Computed values

## PdSn contact on ZnTe(001)
r2SCAN results
interface energy: 0.89 J/m²

## LaGe contact on F-terminated diamond(001)
r2SCAN results
interface energy: -3.17 J/m²

## CoSi₂ contact on F-terminated diamond(001)
r2SCAN results
interface energy: -2.22 J/m²

## Re₂P contact on ZnO(0001)
r2SCAN results
interface energy: 1.83 J/m²

## ErZn₁₂ contact on AlN(000-1)
r2SCAN results
interface energy: 1.81 J/m²

## Au₂Bi contact on GaN(000-1)
r2SCAN results
interface energy: 1.07 J/m²

## PdTe2 on 3C-SiC(001)
r2SCAN results
interface energy: 1.32 J/m²

## SrSi contact on Si(001), with segregated Sc
r2SCAN results
interface energy: 0.28 J/m²

## V3Rh on AlGaN2(10-10)
r2SCAN results
interface energy: 2.02 J/m²

## ZrSi₂ contact on GaAs(110)
r2SCAN results
interface energy: 0.68 J/m²

## Au₃Cu contact on Si(110)
r2SCAN results
interface energy: 0.49 J/m²

## Zr₂Ag contact on O-terminated diamond(001)
r2SCAN results
interface energy: -5.49 J/m²

## MoB contact on 3C-SiC(110)
r2SCAN results
interface energy: 2.30 J/m²

## Y on AlN(000-1)
r2SCAN results
interface energy: -0.02 J/m²

## Er contact on AlSb(110)
r2SCAN results
interface energy: -1.46 J/m²

## Ca₅Ag₃ contact on AlGaAs₂(001)
r2SCAN results
interface energy: -1.37 J/m²

## PdSi contact on Si(110), with segregated Ge
r2SCAN results
interface energy: 0.98 J/m²

## Y5Si3 on InAs(001)
r2SCAN results
interface energy: -0.94 J/m²

## Sr contact on ZnTe(110)
r2SCAN results
interface energy: -3.81 J/m²

## Pd2Si on diamond(111)
r2SCAN results
interface energy: 3.97 J/m²

## PtTe₂ contact on 3C-SiC(001)
r2SCAN results
interface energy: 1.33 J/m²

## MgAg contact on InAlAs₂(110)
r2SCAN results
interface energy: 0.22 J/m²

## NbRh contact on AlSb(001)
r2SCAN results
interface energy: 0.29 J/m²

## Li on In2AsP(001)
r2SCAN results
interface energy: -2.61 J/m²